As$_4$B$_3$Bi$_2$Ga$_3$ in No. 156 (uniaxially strained by +3% along [11$\bar{2}$0]) was studied in GGA-PBEsol, where its energy relative to the unstrained cell equals 6.716 meV/atom and its uniaxial stress, positive in tension equals 3.546 GPa.

chalcopyrite AgInSe$_2$ (ε$_{biax}$ = -0.5% in the (110) plane) was studied in GGA-PBEsol, where its energy relative to the unstrained cell equals 0.335 meV/atom and its mean in-plane stress, positive in tension equals -0.376 GPa.

Within PET-MAD-S 1.6 (machine-learned potential), NbRu$_4$Ta$_3$ in No. 139 (uniaxially strained by -1.6% along [110]) is found to have an energy relative to the unstrained cell of 2.854 meV/atom and a uniaxial stress, positive in tension of -3.781 GPa.

Within r²SCAN, N$_5$Nb$_3$TaV in No. 8 (ε$_{biax}$ = -2% in the (001) plane) is found to have an energy relative to the unstrained cell of 19.73 meV/atom and a mean in-plane stress, positive in tension of -15.34 GPa.

Within CHGNet 0.3.0 (machine-learned potential), Fe13Ge3 in Pm-3m (-1.5% uniaxial strain along [110]) is found to have an energy relative to the unstrained cell of -0.927 meV/atom and a uniaxial stress, positive in tension of 0.524 GPa.

Within EAM (force field), CoTa$_2$ in No. 140 (uniaxially strained by +0.8% along [001]) is found to have an energy relative to the unstrained cell of 0.357 meV/atom and a uniaxial stress, positive in tension of 0.920 GPa.

Within GGA-PBEsol, BaZn2Bi2 in I4/mmm (+1% uniaxial strain along [110]) (remark: doubtful: the k-mesh, or the interpolation on it, may be too coarse) is found to have an energy relative to the unstrained cell of 0.041 meV/atom and a uniaxial stress, positive in tension of 0.105 GPa.

Within rev-vdW-DF2, Ac$_2$I$_2$Si in No. 164 (ε$_{biax}$ = -1% in the (0001) plane) is found to have an energy relative to the unstrained cell of 1.539 meV/atom and a mean in-plane stress, positive in tension of -0.605 GPa.

AgAu$_2$CuIn$_4$Te$_8$ in No. 38 (ε$_{biax}$ = +1% in the (001) plane) was studied in r²SCAN, where its energy relative to the unstrained cell equals 0.920 meV/atom and its mean in-plane stress, positive in tension equals 0.457 GPa.

Within PET-OMat-S (machine-learned potential), Hf3ZrPd4Ge4 in Cm (+1% uniaxial strain along [100], other dimensions held) is found to have an energy relative to the unstrained cell of 1.006 meV/atom and a uniaxial stress, positive in tension of 1.826 GPa.

Al$_2$As$_5$BGa$_2$ in No. 160 (uniaxially strained by -2.4% along [0001]) was studied in r²SCAN, where its energy relative to the unstrained cell equals 6.267 meV/atom and its uniaxial stress, positive in tension equals -3.989 GPa.

CN$_3$Ti$_2$Zr$_2$ in No. 160 ([0001] axis strained by +2.4%, remaining dimensions unchanged) was studied in CHGNet 0.3.0 (machine-learned potential), where its energy relative to the unstrained cell equals 5.448 meV/atom and its uniaxial stress, positive in tension equals 6.367 GPa.

Within GGA-PBEsol, GaN$_3$Sc$_2$ in No. 63 (ε$_{biax}$ = +3% in the (100) plane) is found to have an energy relative to the unstrained cell of 17.55 meV/atom and a mean in-plane stress, positive in tension of 7.636 GPa.

Within GGA-PBEsol, GePbTe$_6$ in No. 123 (ε$_{biax}$ = +0.8% in the (110) plane) (remark: doubtful) is found to have an energy relative to the unstrained cell of 0.752 meV/atom.

Within vdW-DF3-opt2, zinc-blende BeS in F-43m (+2% biaxial strain in the (001) plane, other dimensions held) is found to have an energy relative to the unstrained cell of 7.091 meV/atom and a mean in-plane stress, positive in tension of 4.125 GPa.

Within SevenNet-l3i5 (machine-learned potential), La2CuO4 in Cmce (+3% biaxial strain in the (001) plane, other dimensions held) is found to have an energy relative to the unstrained cell of 19.82 meV/atom and a mean in-plane stress, positive in tension of 7.024 GPa.

Within rVV10, C$_6$H$_2$Ga$_2$Cl$_2$O$_4$ in No. 2 (uniaxially strained by +1.6% along [100]) is found to have an energy relative to the unstrained cell of 0.081 meV/atom and a uniaxial stress, positive in tension of 0.131 GPa.

Within LDA, scheelite-type CaMoO$_4$ in No. 88 (ε$_{biax}$ = -2% in the (001) plane) is found to have an energy relative to the unstrained cell of 6.665 meV/atom and a mean in-plane stress, positive in tension of -4.540 GPa.

Al$_6$Co$_2$Cu$_3$Ni in No. 6 ([001] axis strained by +4.5%, remaining dimensions unchanged) was studied in PET-OMat-S (machine-learned potential), where its energy relative to the unstrained cell equals 17.80 meV/atom and its uniaxial stress, positive in tension equals 9.507 GPa.

AlGaPSb in No. 156 (+2.25% [0001]/[11$\bar{2}$0] shear strain) was studied in r2SCAN+D3(BJ), where its energy relative to the unstrained cell equals 1.135 meV/atom and its shear stress equals 0.683 GPa.

NiPdZn$_{10}$ in No. 44 (uniaxially strained by +0.75% along [010]) was studied in MACE-MPA-0 (machine-learned potential), where its energy relative to the unstrained cell equals 0.241 meV/atom and its uniaxial stress, positive in tension equals 0.729 GPa.

Within PET-OMAD-S (machine-learned potential), hexagonal diamond Si in No. 194 (+1.5% [11$\bar{2}$0]/[0001] shear strain) is found to have an energy relative to the unstrained cell of 0.587 meV/atom and a shear stress of 0.624 GPa.

Al$_4$As$_5$Ga in No. 119 ([110] axis strained by +2%, remaining dimensions unchanged) was studied in GFN1-xTB (tight binding), where its energy relative to the unstrained cell equals 2.404 meV/atom and its uniaxial stress, positive in tension equals 1.731 GPa.

monoclinic Cu$_2$GeS$_3$ (+3.38% [001]/[010] shear strain) was studied in r²SCAN, where its energy relative to the unstrained cell equals 2.567 meV/atom and its shear stress equals 1.331 GPa.